{"formula": "Ba2Ag3InSn4(112) surface", "sg": "P-4m2", "xc": "r²SCAN", "surface energy [J/m2]": 0.59}
{"formula": "Hf3SnO8", "sg": "P2", "case": "(010) surface", "xc": "r²SCAN+rVV10", "surface energy [J/m2]": 1.69}
{"formula": "Pt8In2As", "sg": "P4/mmm", "case": "(112) surface", "xc": "r²SCAN", "surface energy [J/m2]": 1.46}
{"formula": "Pd4Te(101) surface", "sg": "Fdd2", "xc": "r²SCAN", "surface energy [J/m2]": 1.03}